DFT results

clean Mo(110), reaction [C2H5S]* + Mo(CO)6 → [C2H5S]Mo(CO)5* + CO at a full inhibitor layer of ethanethiol (bound by EtSH → C2H5S* + ½ H2; 5.9 per nm²), less one molecule per cell,, 1.54 nm² cell by optB88-vdW//r2SCAN+rVV10 (remark: not checked against measurements; the separated products may be too high) → reaction energy to the fully separated products, referenced to the separated reactants -0.12 eV
surface reaction HCO_ads → CH_ads + O_ads on single-crystal W(110) by optB88-vdW//rev-vdW-DF2 (remark: not checked against measurements) → reaction energy for separately adsorbed reactants and products -1.98 eV